Compound & Symmetry & System & Method & Remark & Result \\
\hline
Al$_{7}$Ni$_{2}$Co$_{3}$Pt$_{2}$ & No. 10 & [010], [100] shear strain component = +1.5% & PBEsol+SOC & - & magnetic moment 0.1 μB/atom \\
La3RuSn & Pm-3m & - & PET-OMAD-S (machine-learned potential) & - & formation energy -0.4 eV/atom \\
Mg2HgZnSeTe3 & P1 & - & DFT (r2SCAN) & - & volume 31 Å³/atom \\
C$_{10}$H$_{12}$N$_{2}$ & No. 14 & 1.5 GPa & non-SCC DFTB+LJ (tight binding) & doubtful & hole mass (harmonic mean over directions) 9.262 m_e \\